Computed values

Compound; Symmetry; Case; Method; Remark; Result
KRbMg2P2; P4mm; -; HSE06; -; computed Eg^dir 2.396 eV
B3AlAsSb3; R3m; on the lattice of B3AlPSb3; PBEsol; -; lowest ω_opt(Γ) (< 0 if imaginary) 40.53 1/cm
Li6InSn; P-6m2; -; PBEsol; -; V/N 18 Å³/atom
SnCSi; Imm2; +2.4% equibiaxial strain in (001), other strain components zero; LDA; -; "near-Fermi-level density of states (DOS, window half-width ≈ 0.2 eV) 0.181 states/eV per atom; E_strain 15.12 meV/atom; direction-averaged in-plane stress σip (positive for tension) 5.778 GPa"
HfAuCu; P4/nmm; in the HfPdCu lattice; TM; -; computed VBM–CBM gap 0.0 eV
NbW3O8; R3m; -; HSE06+D3(BJ); -; computed VBM–CBM gap 0.0 eV
BeCN2; I-4m2; -; WC; doubtful: it includes the strain energy of another functional's geometry; ΔEf -0.5 eV/atom
KAgTiF6; P312; on the lattice of KAgZrF6; SCAN0; -; computed VBM–CBM gap 5.8 eV